DFT results

[r2SCAN] SiGe5N8 (space group I-4) (remark: doubtful: it includes the strain energy of another functional's geometry): formation energy referenced to the I4̄3d phases of Si₃N₄ and Ge₃N₄ = 3.899 meV/atom